Crystal & Space group & Case & Functional & Remark & Result \\
\hline
α-aluminum(III) oxide & - & As substituting for Al (As$_{\mathrm{Al}}$), charge +2, defect conc. 1E20 cm-3, w/o free-carrier scattering & HSE06 (partly with r2SCAN force constants) + T-matrix and Boltzmann transport & the same calculation in r2SCAN missed its lab check on dopants that give free carriers; the defect's scattering is probably a little low & lattice thermal conductivity perpendicular to the c axis at 300 K 30.8 W/m·K; lattice thermal conductivity along the c axis at 300 K 32.0 W/m·K \\
zinc-blende indium monophosphide & - & Li substituting for In (Li$_{\mathrm{In}}$), charge state -2, free-carrier scattering neglected & HSE06 (partly with r2SCAN force constants) + T-matrix and Boltzmann transport & the same calculation in r2SCAN missed its lab check on dopants that give free carriers; the defect's scattering is probably a little low; the change in the bonds probably reaches beyond the atoms calculated & lattice thermal conductivity at 300 K for a defect concentration of 1 × 10¹⁷ cm⁻³ 71.4 W/m·K; lattice component of the thermal conductivity at 300 K with 1 × 10¹⁸ defects per cm³ 68.9 W/m·K; κ$_{ph}$ (T = 300 K, n$_{def}$ = 1 × 10¹⁹ cm⁻³) 53.6 W/m·K; lattice thermal conductivity at 300 K for a defect concentration of 1 × 10²⁰ cm⁻³ 24.9 W/m·K; κ$_{lat}$(300 K) at a defect concentration of 1×10²¹ cm⁻³ 9.65 W/m·K \\
BN & F-43m & interstitial P, charge +3, no free-carrier scattering, 1e20 defects/cm³ & r2SCAN + T-matrix and Boltzmann transport & this method missed its lab check on dopants that give free carriers; the defect's scattering is probably a little low & κ$_{L}$ (300 K, massless defect, IFC perturbation only) 320 W/m·K \\
3C-carborundum & - & Fe at an interstitial site (Fe$_{\mathrm{i}}$), neutral charge state, spin magnetic moment 2 μ$_{B}$ & r2SCAN + T-matrix and Boltzmann transport & this method missed its lab check; leaves out scattering by the defect's spin or reorientation; may not be converged in the phonon mesh & lattice thermal conductivity at 300 K for a defect concentration of 1 × 10¹⁷ cm⁻³ 502 W/m·K; lattice component of the thermal conductivity at 300 K with 1 × 10¹⁸ defects per cm³ 476 W/m·K; κ$_{ph}$ (T = 300 K, n$_{def}$ = 1 × 10¹⁹ cm⁻³) 369 W/m·K; lattice thermal conductivity at 300 K for a defect concentration of 1 × 10²⁰ cm⁻³ 195 W/m·K \\